DFT results

Al$_{4}$Ir$_{3}$Os in No. 229, spin-orbit: if heavy; Ziman's formula (on r2SCAN's electron-phonon coupling, with PBEsol's spin-orbit correction); relative increase in electron-phonon resistivity with temperature at 300 K in r²SCAN (spin-orbit correction included, if any) 0.397 % per K
In$_{3}$AgCs$_{2}$Te$_{6}$ in No. 15, temperature: 300; DFT-r2SCAN; lattice thermal conductivity κ$_{L}$ in the c direction at 300 K from the phonon BTE with the r2SCAN functional 0.19 W m⁻¹ K⁻¹